First-principles data

* RhNi8Fe2 (C2/m): r2SCAN bulk elastic modulus 215 GPa
* Au3K5Rb2O2 (I4/mmm): r2SCAN mean net atomic charge of Rb from Bader analysis 0.78 e, mean net atomic charge of K from Bader analysis 0.78 e, mean net atomic charge of Au from Bader analysis -0.83 e, mean net atomic charge of O from Bader analysis -1.48 e
* PrAlH6 (R-3m): r2SCAN occupation n_5d per Pr atom 1.8, mean energy of the filled praseodymium 5d states measured from the valence band edge -2.66 eV, occupation n_3p per Al atom 1.8, mean energy of the filled aluminum 3p states measured from the valence band edge -3.30 eV, occupation n_1s per H atom 1.2, mean energy of the filled hydrogen 1s states measured from the valence band edge -2.69 eV
* La2Ru2I (P63/mmc): r2SCAN+rVV10 L* value 72, colour parameter a* 2, CIELAB yellow-blue coordinate b* -4, CIELAB chroma C* 5
* marcasite-type FeP2 (Pnnm): r2SCAN principal component of the electric field gradient at the iron site -10.9 ×10²¹ V/m², Fe-site field-gradient asymmetry parameter 0.92, principal component of the electric field gradient at the phosphorus site -8.17 ×10²¹ V/m², P-site field-gradient asymmetry parameter 0.70
* FeLa2N3 (Immm): r2SCAN occupation n_2p per N atom 4.0, mean energy of the filled nitrogen 2p states measured from the valence band edge -2.15 eV
* Ir9ZrSc2 (P4/mmm): r2SCAN occupation n_3d per Sc atom 2.0, centroid of the occupied Sc 3d PDOS (EF = 0) -2.78 eV, occupation n_4d per Zr atom 3.1, centroid of the occupied Zr 4d PDOS (EF = 0) -3.34 eV, occupation n_5d per Ir atom 7.9, centroid of the occupied Ir 5d PDOS (EF = 0) -2.97 eV
* La5PdAg4 (P4/mmm): r2SCAN N(EF) 0.89 per eV per atom
* Zn2Ru2Y2C (C2/m): r2SCAN elastic stiffness constant C44 83.4 GPa, elastic stiffness constant C55 47.3 GPa, elastic stiffness constant C66 54.9 GPa, elastic stiffness constant C15 27.0 GPa, elastic stiffness constant C25 8.3 GPa, elastic stiffness constant C35 -2.3 GPa
* Ga2BaAs2O7 (R32): r2SCAN energy spacing of the two uppermost valence bands 0.02 eV
* Y5LiSe8 (F-43m): r2SCAN+rVV10 DOS effective mass md* of the conduction band 0.87 m_0, Nc at room temperature 2e+19 cm⁻³, gap to the next-higher conduction band 0.00 eV, hole eff. mass 1.7 m_0, hole DOS effective mass 3.6 m_0, Nv at room temperature 1.7e+20 cm⁻³
* PtFe2 (P6_3/mmc): r2SCAN volume per atom 12.9 A^3/atom
* Hg4Ba (I4/mmm): r2SCAN mean net atomic charge of Ba from Bader analysis 1.35 e, mean net atomic charge of Hg from Bader analysis -0.34 e
* Ga3Pt4NiY2 (P-4m2): r2SCAN imaginary part of the interband dielectric function at 3 eV 7.9, imaginary part of the interband dielectric function at 5 eV 7.7
* C11H18O4 (P2_1): HSE06 calculated direct band gap 6.20 eV, bandgap calculated with spin–orbit coupling (SOC) 6.16 eV
* Sn2Ag2Ba (I4/mmm): r2SCAN occupation n_5p per Ba atom 6.0, centroid of the occupied Ba 5p PDOS (EF = 0) -13.66 eV, occupation n_4d per Ag atom 9.8, centroid of the occupied Ag 4d PDOS (EF = 0) -4.90 eV, occupation n_5s per Sn atom 1.6, centroid of the occupied Sn 5s PDOS (EF = 0) -7.30 eV
* AgC2S2O6F6 (P-1): r2SCAN+rVV10 shifted to the HSE06 gap calculated absorption threshold measured from the band-gap energy 0.05 eV, E_onset (direct absorption, α = 10/μm) 2.23 eV, α_direct at λ = 589 nm 0.00 per μm, theoretical maximum power conversion efficiency of a 0.5 μm thick solar cell from direct absorption 16.7 %
* Mn4Sm8Ba5O21 (I4/m): r2SCAN+U K/μ 2.11, longitudinal speed of sound 5.29 km s⁻¹, transverse wave speed cT 2.85 km s⁻¹, Debye velocity 3.19 km s⁻¹, Debye temperature 382 K, κph,min 0.99 W m⁻¹ K⁻¹
* PbCs2Br2Cl4 (I4/mmm): r2SCAN+rVV10 calculated VBM–CBM gap 1.02 eV
* GaTi2Si (P2_1/m): r2SCAN N(EF) 0.50 per eV per atom
* SrRb2As2O7 (C2/c): r2SCAN effective mass of holes at 6° to the a-axis 3.3 m_0, b-axis hole mass mh,b 3.7 m_0, effective hole mass along a direction tilted 6° from the normal to the a–b plane 14 m_0
* YPuAs2 (R-3m): r2SCAN ħω_p 1.50 eV, √⟨v_F²⟩ 5.13 ×10⁵ m/s, figure of merit ρ0λ 115 ×10⁻¹⁶ Ω m², lowest Drude plasma frequency 1.45 eV, maximum plasma frequency 1.53 eV, resistivity scaling figure of merit ρλ for the best axis 112 ×10⁻¹⁶ Ω m²
* Ti6Mn5Ru (Immm): r2SCAN mean net atomic charge of Ti from Bader analysis 1.15 e, mean net atomic charge of Mn from Bader analysis -1.00 e, mean net atomic charge of Ru from Bader analysis -1.90 e
* MnRb2Cl2F2 (I4/mmm): r2SCAN+U shifted to the HSE06 gap refractive index for 589 nm light polarised normal to the c axis 1.60, n (E ∥ c, λ = 589 nm) 1.64
* CdKCl3 (Pnma): r2SCAN+rVV10 G-modulus 13.1 GPa, Young's modulus 33.9 GPa, transverse contraction ratio 0.29, density ρ 3.42 g/cm3, inverse volume compressibility 27.0 GPa, universal anisotropy 0.61 [experiment: density = 3.33 g/cm³ (E24)]
* In5GaBi (P4/mmm): r2SCAN reflectance (λ = 450 nm) 81 %, reflectance (λ = 550 nm) 82 %, reflectance (λ = 633 nm) 84 %, reflectance (λ = 650 nm) 84 %
* La8Ga2Al (C2/m): r2SCAN imaginary part of the interband dielectric function at 3 eV 9.3, imaginary part of the interband dielectric function at 5 eV 4.9
* Na3HoSi2O7 (P63/m): r2SCAN (remark: 4f levels left out) E above hull 11 meV per atom, density ρ 3.83 g/cm3
* Bi2Pd4Ba (I4/mcm): r2SCAN mean net atomic charge of Ba from Bader analysis 1.28 e, mean net atomic charge of Pd from Bader analysis -0.42 e, mean net atomic charge of Bi from Bader analysis 0.19 e
* CdPdPr (P-62m): r2SCAN real dielectric function ε1(633 nm) -3.7, imaginary part of the dielectric function at 633 nm 16
* Pt7Ni2Ca3 (R-3m): r2SCAN mean Bader basin volume V_Bader of Ca 12.9 Å^3, mean Bader basin volume V_Bader of Ni 12.3 Å^3, mean Bader basin volume V_Bader of Pt 21.0 Å^3
* Bi3Sr (Pm-3m): r2SCAN+rVV10 G-modulus 14.4 GPa, Young's modulus 39.2 GPa, transverse contraction ratio 0.37, density ρ 9.38 g/cm3, inverse volume compressibility 48.5 GPa, universal anisotropy 1.1